Simulation summary

Formula & Symmetry & Functional & a-axis lattice thermal conductivity at 300 K (r2SCAN, phonon BTE) [W m⁻¹ K⁻¹] & r2SCAN lattice thermal conductivity κ_L in the b direction at 300 K from the phonon Boltzmann equation [W m⁻¹ K⁻¹] & r2SCAN BTE lattice thermal conductivity along c at 300 K [W m⁻¹ K⁻¹] & Λ_50 at 300 K (phonon BTE, r2SCAN) [nm] & Isotope-pure κ_ph at T = 300 K, averaged over directions (BTE, r2SCAN) [W m⁻¹ K⁻¹] & Γ_4ph/Γ_total of heat-carrying phonons at 300 K (r2SCAN, BTE) [%] \\
\hline
cubic HgCd7Te8 & F-43m, No. 216 & r2SCAN+rVV10 & 1.79 & 1.79 & 1.79 & 38.1 & 1.80 & 33.1 \\